First-principles data

At the r²SCAN level, Zn4Hg3Te7 (space group R3m) (R3m order with 29% unlike pairs) shows an energy relative to the R3m ordering with 43% unlike pairs of 0.205 meV atom⁻¹.